Calculated properties

At the RPBE//r2SCAN+rVV10 level, the removal of one surface atom as SiBr(g) on Br adsorbed on clean Si(111)-2×2 (adatom and rest-atom structure), 5.2 atoms/nm² (1.53 nm² surface cell) (remark: not checked against measurements; a rebuilt layer, which a real surface needn't reach; an upper bound) shows a removal energy at the easiest site found, with any ligands taken from the surface of 2.75 eV.